Formula	Symmetry	Method	ΔH_f [eV/atom]
NaNb2Te4	P3m1	r2SCAN+rVV10	-0.64
MgHg15Be16Te32	I-4	HSEsol	-0.39
Sr2Cu3Sn5	Ibam	r2SCAN	-0.35
Hf5Te	C2/m	r2SCAN	-0.13